DFT results

* vitreous Al3O3N, reaction Al-O + NH3 → Al-NH2 + H-O of one molecule with one Al-O bond, at one 1.78 Å bond picked for a low transition state and for a low product, with the attacked Al bonded to 4 O and 1 N, and the leaving O to 3 Al at angles of 131° and 134° to the bond: r2SCAN on r2SCAN+rVV10 geometries (remark: barely checked against measurements; a learned potential made the glass; other bonds change too; probably about 0.2 eV too low, to judge by coupled cluster on molecules; the search is unsure in glasses with a metal; the attacked bond doesn't fully break) reaction barrier measured from the free molecule and the empty glass 1.42 eV
* Si-rich a-SiN:H with 13 at.% H (Si52N56H16 model), reaction Si-Si + H2 → Si-H + H-Si of one molecule with one Si-Si bond, mean over 3 typical bonds: r2SCAN on r2SCAN+rVV10 geometries (remark: barely checked against measurements; the glass is a bond-switching model; probably about 0.2 eV too low, to judge by coupled cluster on molecules; at some sites a higher saddle may lie on the way) reaction barrier measured from the free molecule and the empty glass 2.52 eV, ETS − E(lowest state of the molecule beside the bond) 1.91 eV
* Si(100)-(2×1), with one F on each dimer atom, etch step (*Si)SiF3 + Br(g) → *Si• + SiBrF3(g) (Br• breaking the last Si-Si back bond; once the site has reacted with 2 F2), 1.18 nm² cell: HSE06-D3(BJ)//r2SCAN+rVV10 (remark: this method missed its lab check on barriers; a barrierless path may exist; its electronic state is in doubt; semilocal DFT tends to lower or remove radicals' barriers; without the halogen atom's spin-orbit coupling) TS energy relative to separated reactants 0.40 eV
* organosilicate glass (SiCOH) with one methyl group to three Si (modelled as Si30C10O55H30), reaction Si-CH3 + HBr → Si-Br + CH4 of one molecule with one Si-CH3 bond, mean over 3 typical bonds: PBE0-D3(BJ) on r2SCAN+rVV10 geometries (remark: barely checked against measurements; the glass is a bond-switching model; probably about 0.2 eV too low, to judge by coupled cluster on molecules) reaction barrier measured from the free molecule and the empty glass 1.78 eV, ETS − E(lowest state of the molecule beside the bond) 1.87 eV
* vitreous Zr2Al2O7, reaction Zr-O + NH3 → Zr-NH2 + H-O of one molecule with one Zr-O bond, at one 2.17 Å bond picked for a low transition state, with the attacked Zr bonded to 7 O, and the leaving O to 1 Al and 2 Zr at angles of 99° and 138° to the bond: rev-vdW-DF2 on r2SCAN+rVV10 geometries (remark: barely checked against measurements; a learned potential made the glass; probably about 0.2 eV too low, to judge by coupled cluster on molecules; the search is unsure in glasses with a metal; the attacked bond doesn't fully break) reaction barrier measured from the free molecule and the empty glass 1.26 eV, ETS − E(lowest state of the molecule beside the bond) 1.27 eV
* amorphous Ga2O3, reaction Ga-O + NH3 → Ga-NH2 + H-O of one molecule with one Ga-O bond, at one 1.84 Å bond picked as typical, with the attacked Ga bonded to 4 O, and the leaving O to 3 Ga at angles of 114° and 114° to the bond: r2SCAN+rVV10 (remark: barely checked against measurements; a learned potential made the glass; other bonds change too; probably about 0.2 eV too low, to judge by coupled cluster on molecules; the search is unsure in glasses with a metal; the attacked bond doesn't fully break; includes a lasting rearrangement of the glass) reaction barrier measured from the free molecule and the empty glass 2.47 eV
* amorphous HfSiO4, reaction Si-O + CH3OH → Si-OCH3 + H-O of one molecule with one Si-O bond, at one 1.62 Å bond picked as typical, with the attacked Si bonded to 4 O, and the leaving O to 2 Si at an angle of 133° to the bond: rev-vdW-DF2 on r2SCAN+rVV10 geometries (remark: barely checked against measurements; a learned potential made the glass; probably about 0.2 eV too low, to judge by coupled cluster on molecules; the search is unsure in glasses with a metal) reaction barrier measured from the free molecule and the empty glass 1.88 eV, ETS − E(lowest state of the molecule beside the bond) 0.64 eV
* vitreous Zn2SiO4, reaction Zn-O + H2 → Zn-H + H-O of one molecule with one Zn-O bond, at one 2.01 Å bond picked for a low product, with the attacked Zn bonded to 5 O, and the leaving O to 1 Si and 2 Zn at angles of 95° and 140° to the bond: PBE0-D3(BJ) on r2SCAN+rVV10 geometries (remark: barely checked against measurements; a learned potential made the glass; other bonds change too; probably about 0.2 eV too low, to judge by coupled cluster on molecules; the search is unsure in glasses with a metal; reducing the cations instead may be far more favourable) reaction barrier measured from the free molecule and the empty glass 0.99 eV, ETS − E(lowest state of the molecule beside the bond) 1.12 eV
* amorphous organosilica (SiCOH) with a quarter of its siloxane linkages replaced by Si-CH2-Si (represented by Si32C16O48H32), reaction Si-C + CH3OH → Si-OCH3 + H-C of one molecule with one Si-C bond, at one 1.86 Å bond picked for a low transition state, with the attacked Si bonded to 3 O and 1 C, and the leaving C to 2 H and 2 Si at angles of 110°, 110° and 112° to the bond: PBE0-D3(BJ) on r2SCAN+rVV10 geometries (remark: barely checked against measurements; the glass is a bond-switching model; probably about 0.2 eV too low, to judge by coupled cluster on molecules) reaction barrier measured from the free molecule and the empty glass 1.34 eV, ETS − E(lowest state of the molecule beside the bond) 1.81 eV
* non-crystalline SiCN hydrogenated to 21 at.% H (cell formula Si46N32C26H28), reaction Si-H + HBr → Si-Br + H2 of one molecule with one Si-H bond, mean over 3 typical bonds: r2SCAN+rVV10 (remark: barely checked against measurements; the glass is a bond-switching model; this glass's gap and easiest reactions may be those of defects; probably about 0.2 eV too low, to judge by coupled cluster on molecules; many such bonds gave no path) reaction barrier measured from the free molecule and the empty glass 1.27 eV, ETS − E(lowest state of the molecule beside the bond) 0.65 eV
* porous organosilicate glass (SiCOH) with two methyl groups to three Si (modelled as Si27C18O45H54), reaction Si-CH3 + H2S → Si-SH + CH4 of one molecule with one Si-CH3 bond, at one 1.84 Å bond picked for a low product, with the attacked Si bonded to 3 O and 1 C, and the leaving C to 3 H and 1 Si at angles of 109°, 111° and 113° to the bond: r2SCAN on r2SCAN+rVV10 geometries (remark: barely checked against measurements; the glass is a bond-switching model; probably about 0.2 eV too low, to judge by coupled cluster on molecules) reaction barrier measured from the free molecule and the empty glass 2.78 eV, ETS − E(lowest state of the molecule beside the bond) 2.95 eV
* vitreous Y2O3, reaction Y-O + NH3 → Y-NH2 + H-O of one molecule with one Y-O bond, lowest found in a search over such bonds: PBE0-D3(BJ) on r2SCAN+rVV10 geometries (remark: barely checked against measurements; a learned potential made the glass; probably about 0.2 eV too low, to judge by coupled cluster on molecules; the search is unsure in glasses with a metal; the attacked bond doesn't fully break) reaction barrier measured from the free molecule and the empty glass -0.14 eV
* vitreous HfAl2O5, reaction Hf-O + H2 → Hf-H + H-O of one molecule with one Hf-O bond, lowest found in a search over such bonds: PBE0-D3(BJ) on r2SCAN+rVV10 geometries (remark: barely checked against measurements; a learned potential made the glass; probably about 0.2 eV too low, to judge by coupled cluster on molecules; the search is unsure in glasses with a metal; the attacked bond doesn't fully break) reaction barrier measured from the free molecule and the empty glass 1.19 eV
* borophosphosilicate glass with three B and two P to 14 Si (modelled as Si28B6P4O75), reaction P=O + HCl → P(Cl)-OH of one molecule with one P=O bond, at one 1.45 Å bond picked for a low transition state and for a low product, with the attacked P bonded to 4 O, and the double bond's O to 1 P: r2SCAN+rVV10 (remark: barely checked against measurements; the glass is a bond-switching model; probably about 0.2 eV too low, to judge by coupled cluster on molecules) reaction barrier measured from the free molecule and the empty glass 0.56 eV, ETS − E(lowest state of the molecule beside the bond) 1.16 eV
* (10-10) face of beta-Si3N4 carrying 4.5 NH2 and 4.5 NH groups per square nanometer, etch step (*N)3Si(NH2) + HF(g) + H2O(g) → (*N)3SiF + H2O(g) + NH3(g) (HF replacing NH2, with H2O as the proton's relay), 1.32 nm² cell: rev-vdW-DF2//r2SCAN+rVV10 (remark: r2SCAN+rVV10 missed its lab check on barriers) barrier height relative to the separated reactants -0.89 eV, reverse barrier height measured from the adsorbed product state 1.03 eV
* amorphous SiO2 of ordinary density, built by bond switching, reaction Si-O + HCl → Si-Cl + H-O of one molecule with one Si-O bond, lowest found in a search over such bonds: r2SCAN on r2SCAN+rVV10 geometries (remark: barely checked against measurements; the glass is a bond-switching model; probably about 0.2 eV too low, to judge by coupled cluster on molecules; the attacked bond doesn't fully break) reaction barrier measured from the free molecule and the empty glass 0.77 eV
* vitreous Ta2O5, reaction Ta-O + HBr → Ta-Br + H-O of one molecule with one Ta-O bond, at one 2.01 Å bond picked for a low transition state, with the attacked Ta bonded to 5 O, and the leaving O to 3 Ta at angles of 100° and 141° to the bond: r2SCAN+rVV10 (remark: barely checked against measurements; a learned potential made the glass; probably about 0.2 eV too low, to judge by coupled cluster on molecules; the search is unsure in glasses with a metal; the attacked bond doesn't fully break) reaction barrier measured from the free molecule and the empty glass 0.60 eV, ETS − E(lowest state of the molecule beside the bond) 0.31 eV
* otherwise H-covered diamond(111), reaction H2O(g) → OH* + H* (dissociative adsorption) at two neighbouring top atoms (bare C and bare C), 0.88 nm² cell: r2SCAN+rVV10 (remark: this method missed its lab check on barriers; a spin crossing wasn't calculated; a structure isn't fully relaxed; its electronic state is in doubt) transition state energy with respect to the isolated reactants 0.22 eV
* hydrogenated amorphous silicon carbide (SiC:H) with 42% H (modelled as Si40C44H60), reaction Si-C + HCl → Si-Cl + H-C of one molecule with one Si-C bond, at one 1.89 Å bond picked for a low product, with the attacked Si bonded to 4 C, and the leaving C to 1 H and 3 Si at angles of 84°, 113° and 116° to the bond: r2SCAN on r2SCAN+rVV10 geometries (remark: barely checked against measurements; the glass is a bond-switching model; probably about 0.2 eV too low, to judge by coupled cluster on molecules) reaction barrier measured from the free molecule and the empty glass 1.85 eV, ETS − E(lowest state of the molecule beside the bond) 1.50 eV
* vitreous LaAlO3, reaction Al-O + NH3 → Al-NH2 + H-O of one molecule with one Al-O bond, at one 1.79 Å bond picked as typical, with the attacked Al bonded to 4 O, and the leaving O to 2 Al and 1 La at angles of 93° and 126° to the bond: r2SCAN+rVV10 (remark: barely checked against measurements; a learned potential made the glass; other bonds change too; probably about 0.2 eV too low, to judge by coupled cluster on molecules; the search is unsure in glasses with a metal; the attacked bond doesn't fully break; includes a lasting rearrangement of the glass) reaction barrier measured from the free molecule and the empty glass 2.22 eV
* vitreous La2Hf2O7, reaction La-O + NH3 → La-NH2 + H-O of one molecule with one La-O bond, at one 2.55 Å bond picked as typical, with the attacked La bonded to 8 O, and the leaving O to 1 Hf and 3 La at angles of 90°, 102° and 103° to the bond: r2SCAN on r2SCAN+rVV10 geometries (remark: barely checked against measurements; a learned potential made the glass; other bonds change too; probably about 0.2 eV too low, to judge by coupled cluster on molecules; the search is unsure in glasses with a metal; the energy may include a settling of the glass; a higher saddle may lie on the way) reaction barrier measured from the free molecule and the empty glass 1.99 eV
* amorphous InGaZnO4, reaction Ga-O + CH3OH → Ga-OCH3 + H-O of one molecule with one Ga-O bond, at one 1.84 Å bond picked for a low product, with the attacked Ga bonded to 4 O, and the leaving O to 2 Ga and 1 Zn at angles of 111° and 123° to the bond: PBE0-D3(BJ) on r2SCAN+rVV10 geometries (remark: barely checked against measurements; a learned potential made the glass; other bonds change too; probably about 0.2 eV too low, to judge by coupled cluster on molecules; the search is unsure in glasses with a metal) reaction barrier measured from the free molecule and the empty glass 1.34 eV
* carbon-doped oxide (SiCOH) with one CH3 per Si (amorphous Si22C22O33H66 model), reaction Si-O + CH3OH → Si-OCH3 + H-O of one molecule with one Si-O bond, at one 1.62 Å bond picked as typical, with the attacked Si bonded to 3 O and 1 C, and the leaving O to 2 Si at an angle of 132° to the bond: rev-vdW-DF2 on r2SCAN+rVV10 geometries (remark: barely checked against measurements; the glass is a bond-switching model; probably about 0.2 eV too low, to judge by coupled cluster on molecules) reaction barrier measured from the free molecule and the empty glass 1.46 eV, ETS − E(lowest state of the molecule beside the bond) 1.97 eV
* vitreous GeSe, reaction Ge-Se + H2 → Ge-H + H-Se of one molecule with one Ge-Se bond, mean over 3 typical bonds: rev-vdW-DF2 on r2SCAN+rVV10 geometries (remark: barely checked against measurements; a learned potential made the glass; probably about 0.2 eV too low, to judge by coupled cluster on molecules; many such bonds gave no path; at some sites the attacked bond doesn't fully break; at some sites it includes a lasting rearrangement of the glass) reaction barrier measured from the free molecule and the empty glass 1.77 eV
* phosphosilicate glass (P/Si molar ratio 0.125, simulated as Si32P4O74), reaction P=O + H2 → P(H)-OH of one molecule with one P=O bond, at one 1.45 Å bond picked as typical, with the attacked P bonded to O at 1.45, O at 1.55, O at 1.58 and O at 1.58 Å, and the double bond's O to 1 P: rev-vdW-DF2 on r2SCAN+rVV10 geometries (remark: barely checked against measurements; the glass is a bond-switching model; probably about 0.2 eV too low, to judge by coupled cluster on molecules) reaction barrier measured from the free molecule and the empty glass 2.15 eV, ETS − E(lowest state of the molecule beside the bond) 2.26 eV
* vitreous Al2SiO5, reaction Si-O + H2 → Si-H + H-O of one molecule with one Si-O bond, lowest found in a search over such bonds: rev-vdW-DF2 on r2SCAN+rVV10 geometries (remark: barely checked against measurements; a learned potential made the glass; probably about 0.2 eV too low, to judge by coupled cluster on molecules; the search is unsure in glasses with a metal; the attacked bond doesn't fully break) reaction barrier measured from the free molecule and the empty glass 1.26 eV
* hydrogenated amorphous Si network (H12Si108) in which 10% of the atoms are H, reaction Si-Si + CH3OH → Si-OCH3 + H-Si of one molecule with one Si-Si bond, at one 2.43 Å bond picked for a low product, with the attacked Si bonded to 4 Si, and the leaving Si to 4 Si at angles of 62°, 91° and 119° to the bond: r2SCAN on r2SCAN+rVV10 geometries (remark: barely checked against measurements; a learned potential made the glass; other bonds change too; some cells of the glass have a lower form; probably about 0.2 eV too low, to judge by coupled cluster on molecules; a higher saddle may lie on the way) reaction barrier measured from the free molecule and the empty glass 1.99 eV
* vitreous As2Se3, reaction As-Se + HCl → As-Cl + H-Se of one molecule with one As-Se bond, mean over 3 typical bonds: r2SCAN on r2SCAN+rVV10 geometries (remark: barely checked against measurements; a learned potential made the glass; probably about 0.2 eV too low, to judge by coupled cluster on molecules; many such bonds gave no path; at some sites it includes a lasting rearrangement of the glass; at some sites a higher saddle may lie on the way) reaction barrier measured from the free molecule and the empty glass 1.31 eV
* vitreous CaMgSi2O6, reaction Mg-O + NH3 → Mg-NH2 + H-O of one molecule with one Mg-O bond, mean over 3 typical bonds: rev-vdW-DF2 on r2SCAN+rVV10 geometries (remark: barely checked against measurements; a learned potential made the glass; probably about 0.2 eV too low, to judge by coupled cluster on molecules; the search is unsure in glasses with a metal; many such bonds gave no path; at some sites the attacked bond doesn't fully break; at some sites the product is barely a minimum) reaction barrier measured from the free molecule and the empty glass 1.88 eV
* hydroxylated α-Al2O3(0001) with 15.3 bridging OH/nm², reaction O-AlEt2* + O3 → O-AlEt(CH2CH2-OOOH)* (oxidant's insertion; following O-H* + AlEt3 → O-AlEt2* + C2H6; the grafted Al is bonded to one O and one OH of the surface), 1.37 nm² cell: r2SCAN+rVV10 (remark: not checked against measurements; a barrierless path may exist; a lower path may exist; one determinant describes ozone poorly) transition state energy with respect to the isolated reactants -0.37 eV, reverse activation barrier Ea(rev) 1.94 eV
* GaN(0001):F (3 F per 4 top Ga), ligand transfer F* + Hhfac → hfac* + HF, which hands hfac to a top Ga atom (originally bonded to 3 N and 3 F), 1.40 nm² cell: HSE06-D3(BJ)//r2SCAN+rVV10 (remark: r2SCAN+rVV10 missed its lab check on barriers; a higher saddle may lie on the way; the polar slab has an unscreened field) TS energy relative to separated reactants -1.48 eV
* vitreous GeO2, reaction Ge-O + CH3OH → Ge-OCH3 + H-O of one molecule with one Ge-O bond, at one 1.76 Å bond picked as typical, with the attacked Ge bonded to 4 O, and the leaving O to 2 Ge at an angle of 116° to the bond: r2SCAN+rVV10 (remark: barely checked against measurements; a learned potential made the glass; probably about 0.2 eV too low, to judge by coupled cluster on molecules; the highest of 2 saddles; a higher saddle may lie on the way) reaction barrier measured from the free molecule and the empty glass 0.80 eV, ETS − E(lowest state of the molecule beside the bond) 0.88 eV